Within EOM-CCSD, Li3SF (Pm-3m) is found to have a mean energy of the F centre's absorption band by EOM-CCSD of 5.11 eV, a photon energy of the lowest part of the F centre's band by EOM-CCSD of 5.11 eV and a splitting of the F centre's band by EOM-CCSD of 0.00 eV.